Within HSE06+D3, ordered MgSe0.2S0.8 (R-3m, rhombohedral) is found to have an enthalpy of formation of -1.66 eV per atom.
Sc2O3 (scandium oxide) (R-3c, rhombohedral) was studied in r2SCAN, where its enthalpy of formation equals -3.82 eV per atom. In experiments on Sc2O3 (Ia-3), the formation enthalpy is -1909.9 kJ/mol, or -3.959 eV/atom (298 K).
HoRu2B2 (Fddd, orthorhombic) was studied in r2SCAN, where its enthalpy of formation equals -0.62 eV per atom.
Within r2SCAN, ordered Li2MgGe0.5Si1.5Te2S4 (P1, triclinic) is found to have an enthalpy of formation of -0.92 eV per atom.
Na2Nb2Si3O12 (C2/c, monoclinic) was studied in r2SCAN, where its enthalpy of formation equals -2.86 eV per atom.
Y7Th2C3N3F6 (Cm) was studied in r2SCAN, where its enthalpy of formation equals -2.42 eV per atom.
Ba3GeO (Im-3, cubic) was studied in r²SCAN+rVV10, where its enthalpy of formation equals -1.54 eV per atom.
Si4B4O7N4H2 (Pm, monoclinic) was studied in r2SCAN, where its enthalpy of formation equals -2.02 eV per atom.
Ca3Sc8In3S16 (P63/mmc, hexagonal) was studied in r²SCAN+rVV10, where its enthalpy of formation equals -1.98 eV per atom.
Within HSE06, LuSeI (Pmmn, orthorhombic) is found to have an enthalpy of formation of -1.85 eV per atom.
Pb3Ru3O10 (I41/amd) was studied in r2SCAN, where its enthalpy of formation equals -1.25 eV per atom.
CaSn2O4 (Imma, orthorhombic) was studied in r2SCAN, where its enthalpy of formation equals -2.07 eV per atom.